Calculated properties

HSE06 run on alpha-quartz SiO2 (P3221), N on O's site, net spin 2 μB at charge +1 and 1 μB at charge 0 (remark: such values missed their lab check) finished: relaxation energy in charge state +1, from the equilibrium geometry of charge state 0 = 1.36 eV, Huang–Rhys factor S for relaxation in charge state +1 from the geometry of charge state 0 = 27, effective phonon frequency ħΩ for charge state +1 in the +1/0 configuration coordinate diagram = 42 meV, relaxation energy in charge state 0, from the equilibrium geometry of charge state +1 = 1.60 eV, Huang–Rhys factor S for relaxation in charge state 0 from the geometry of charge state +1 = 30, effective phonon frequency ħΩ for charge state 0 in the +1/0 configuration coordinate diagram = 46 meV
r2SCAN run on monoclinic InGaZnO4 (IGZO) (#10), point defect Ga(i), cation-ordered structure, total magnetic moment 1 μB for q = +2 and 0 μB for q = +1, metastable configuration at q = +2 (remark: one charge is never the lowest (negative U); the same atoms are lower as another defect; such values missed their lab check) finished: relaxation energy in charge state +2, from the equilibrium geometry of charge state +1 = 0.70 eV, Huang–Rhys factor S for relaxation in charge state +2 from the geometry of charge state +1 = 15, effective phonon frequency ħΩ for charge state +2 in the +2/+1 configuration coordinate diagram = 39 meV, effective phonon frequency ħΩ for charge state +1 in the +2/+1 configuration coordinate diagram = 35 meV, full width at half maximum of the emission band at 0 K for hole capture at charge +1 = 0.47 eV